Simulation summary

Crystal, Space group, Method, Theoretical VBM–CBM gap [eV]
monoclinic PbFe3O(PO4)3, P21/m, HSE06 hybrid DFT, 3.15